DFT results

1. Zr2RhGa in Pmmm: PET-OMat-S (machine-learned potential) (remark: doubtful: it relaxed to a cell whose proportions differ from the given one's by over 8%) minimum optical phonon frequency ω_min at the Γ point (imaginary modes negative) 108.2 cm⁻¹
2. BiIn₂S₄Sb in No. 12: PET-OMat-S (machine-learned potential) minimum optical phonon frequency ω_min at the Γ point (imaginary modes negative) -25.01 cm⁻¹
3. tin carbide (SnC) in No. 166: DFT (PBE) minimum optical phonon frequency ω_min at the Γ point (imaginary modes negative) 81.48 cm⁻¹
4. ordered Sn₀.₁₂₅Si₀.₃₇₅Ge₀.₅ in No. 38, -3% biaxial strain parallel to (001), zero out-of-plane strain: CHGNet 0.3.0 (machine-learned potential) minimum optical phonon frequency ω_min at the Γ point (imaginary modes negative) 26.54 cm⁻¹
5. half-Heusler TiNiGe in F-43m: MACE-MPA-0 (machine-learned potential) minimum optical phonon frequency ω_min at the Γ point (imaginary modes negative) 219.0 cm⁻¹
6. B2AsSb in P3m1: DFT (PBE) minimum optical phonon frequency ω_min at the Γ point (imaginary modes negative) 108.1 cm⁻¹
7. Y2AuO4 in I4/mmm: WC minimum optical phonon frequency ω_min at the Γ point (imaginary modes negative) -160.6 cm⁻¹
8. SiGe in R-3m, +3% uniaxial strain along [11-20], other dimensions held: PET-MAD-S 1.6 (machine-learned potential) minimum optical phonon frequency ω_min at the Γ point (imaginary modes negative) 91.65 cm⁻¹
9. As₄Fe₄RbSr in No. 12: SevenNet-l3i5 (machine-learned potential) minimum optical phonon frequency ω_min at the Γ point (imaginary modes negative) 63.45 cm⁻¹
10. Nb₂Ru₃Ta in No. 123: PET-OMAD-S (machine-learned potential) minimum optical phonon frequency ω_min at the Γ point (imaginary modes negative) 49.05 cm⁻¹
11. cesium tetrachloropalladate(II) (Cs₂PdCl₄) in No. 123: MACE-MPA-0 (machine-learned potential) minimum optical phonon frequency ω_min at the Γ point (imaginary modes negative) 40.51 cm⁻¹
12. ordered Ba₀.₅Sr₀.₅ZrO₃ in No. 225: PET-OMat-S (machine-learned potential) minimum optical phonon frequency ω_min at the Γ point (imaginary modes negative) -130.6 cm⁻¹